At the r²SCAN+rVV10 level, S substituting for O in CsRb2IrO4 in I-4m2 (1-in-16 replacement) shows a computed widest gap near the Fermi level of 0.297 eV and a computed gap between filled and empty levels of 0.297 eV.